First-principles data

We ran r2SCAN meta-GGA on a substitutional Ti impurity at the Sc site (site 2 of 5) in YSc5InN7 [R3m] (1-in-15 replacement) (remark: doubtful) and found that its substitution energy is 0.7 eV.
When a neutral missing C atom (site 2 of 2) in Ti6RuAlC4 [P-6m2] (48-atom supercell, referenced to the pure elements) is calculated with r2SCAN meta-GGA, the formation energy is 2.0 eV.
We ran HISS on In3Te4 [R-3m] and found that its density of states within about 0.4 eV of the Fermi level is 0.184 states/eV per atom.
We ran r2SCAN meta-GGA on the (100) facet of PdCuGa [I4mm] (d_slab = 4.6 Å) and found that its mean distance to the nearest neighbour is 2.540 Å, its distance between the film's outermost nuclei is 3.247 Å and its shortest distance between two atoms is 2.512 Å.
When HfZr2Ag [P4/mmm] is calculated with SCAN+rVV10, the density of states within about 0.4 eV of the Fermi level is 0.825 states/eV per atom.
We ran optB86b-vdW on a substitutional I impurity at the Se site in ordered CaSe0.25Te0.75 [Cmmm] (1-in-4 replacement) (remark: doubtful: it includes the strain energy of another functional's geometry) and found that its substitution energy is 1.1 eV.
When the (101) facet of Fe5Ir [P4/mmm] (d_slab = 8.0 Å) is calculated with optB88-vdW, the density of states within about 0.2 eV of the Fermi level is 1.061 states/eV per atom, the spin polarisation near the Fermi level is -16.42 % and the largest spin moment on one atom is 3.117 μB.
When Y8GaTe4S3 [R-3m] is calculated with vdW-DF2, the density of states within about 0.4 eV of the Fermi level is 0.408 states/eV per atom.
We ran r2SCAN meta-GGA on a neutral missing Fe atom (next to 8 Fe) in TiFe7 [Im-3m] (32 atoms per supercell) (remark: doubtful) and found that its mean outward shift of the defect site's first shell of neighbours is -0.118 Å and its largest shift of a host atom is 0.118 Å.
When the (010) facet of cation-ordered orthorhombic ZnTiN2 (d_slab = 6.5 Å) is calculated with HSE06 hybrid DFT, the mean distance to the nearest neighbour is 1.882 Å, the distance between the film's outermost nuclei is 4.892 Å and the shortest distance between two atoms is 1.761 Å.
When the (100) surface of PbB2Se4 [I422] (7.4 Å film) is calculated with HSE06 hybrid DFT, the surface energy is 0.2 J/m².
When the (001) surface of Hf3Cr2N5 [I4/mmm] (10.9 Å film) is calculated with HSE06 hybrid DFT (remark: doubtful: this k-mesh is coarse for a metal), the work function is 1.8 eV.
We ran PET-OMat-S (machine-learned potential) on MgMnCu2S4 [I-42m] and found that its elastic constant C44 is 19.68 GPa, its Poisson's ratio (Hill average) is 0.403, its longitudinal speed of sound in a polycrystal is 4.883 km/s, its transverse speed of sound in a polycrystal is 1.971 km/s and its elastic Debye temperature is 247.8 K.
When a neutral Al vacancy (4-fold site) in ScNi2Al3 [P63/mmc] (48-atom cell) is calculated with DFT-LDA, the density of states within about 0.4 eV of the Fermi level is 0.434 states/eV per atom.
When CoPt3Cu3 [R3m] is calculated with MACE-MPA-0 (machine-learned potential), the lowest optical phonon at the zone centre (negative if imaginary) is 31.00 cm⁻¹.
We ran r2SCAN meta-GGA on the (10-11) facet of HfCo6Si6 [P6/mmm] (d_slab = 11.0 Å) and found that its density of states within about 0.2 eV of the Fermi level is 0.528 states/eV per atom.
We ran vdW-DF2 on the (11-20) surface of NbWSi2C4 [P3m1] (7.8 Å film) (remark: doubtful: it includes the strain energy of another functional's geometry) and found that its surface energy is 1.6 J/m².
When a substitutional Fe impurity at the Cd site in zinc-blende CdS (1-in-16 replacement) is calculated with PBEsol+SOC, the net spin moment of the cell is 4.072 μB, the largest spin moment on one atom is 3.306 μB and the largest orbital moment on one atom, in size is 0.097 μB.
We ran PET-MAD-S 1.6 (machine-learned potential) on the (010) facet of Cs2SnZn2Te4 [C2/m] (d_slab = 4.5 Å) and found that its surface energy is 0.2 J/m².
We ran DFT (PBEsol) on Sc5In2Al [I4/mmm] and found that its elastic constant C33 is 80.79 GPa, its elastic constant C44 is 59.25 GPa, its Poisson's ratio (Hill average) is 0.298, its longitudinal speed of sound in a polycrystal is 4.941 km/s, its transverse speed of sound in a polycrystal is 2.649 km/s and its elastic Debye temperature is 317.3 K.
When the (001) facet of VGa2Al8 [P-1] (d_slab = 6.9 Å) is calculated with HSE06 hybrid DFT, the work function is 4.5 eV.
When TiNiGe2 [P4/nmm] is calculated with HISS, the theoretical band gap is 0.0 eV.
We ran HSE06 hybrid DFT on the (010) facet of CuGeNO [Pmc21] (d_slab = 13.5 Å) and found that its theoretical band gap is 2.1 eV.
We ran HISS on Cu2GeS3 [Imm2] and found that its density of states within about 0.4 eV of the Fermi level is 0.004 states/eV per atom.
We ran DFT-LDA on Ga3AlAs4 [Pmm2] and found that its theoretical widest gap near the Fermi level is 0.785 eV and its theoretical gap between filled and empty levels is 0.785 eV. Experimentally, Ga0.75Al0.25As (alloy, F-43m) has a band gap of 1.81 eV (film, 300 K, direct, reflectivity).
When the (100) facet of LuFe2Si2 [I4/mmm] (d_slab = 5.8 Å) is calculated with HSE06 hybrid DFT, the magnetic moment is 1.1 μB per atom.
We ran DFT-LDA on the (001) facet of UBiTe [P4/nmm] (d_slab = 8.9 Å) and found that its work function is 4.3 eV.
We ran HSE06 hybrid DFT on a neutral missing Ra atom in a sheet of RaGa2Br6 (36 atoms per supercell) and found that its theoretical widest gap near the Fermi level is 3.478 eV, its theoretical gap between filled and empty levels is 0.084 eV, its net spin moment of the cell is 2 μB and its largest spin moment on one atom is 0.072 μB.
We ran DD-r²SCANH on ordered Sr0.25Ca0.75ZrO3 [Pm] and found that its theoretical band gap is 6.4 eV.
When an atomically thin sheet of ScSbSe3 [P21/m] (N = 2 layers) is calculated with BEEF-vdW, the electron affinity is 4.9 eV.
When the (010) surface of Ba2ZnNAs [P21/m] (6.2 Å film) is calculated with HSE06 hybrid DFT, the ionization energy is 3.3 eV.
When Ce2Co3IrB4C2 [C222] is calculated with r2SCAN meta-GGA, the density of states within about 0.4 eV of the Fermi level is 0.773 states/eV per atom and the energy of mixing from CeIr2B2C and CeCo2B2C in the I4/mmm structure is -3.011 meV/atom.